{"compound": "Li2TaNbO6", "space_group": "Pmm2", "method": "PBEsol", "remark": "doubtful", "electron effective mass [m₀]": 0.47}